r2SCAN+rVV10 predicts that a sheet of MgV2O2F8 (C2/m) (2 layers) has an IP of 10.20 eV.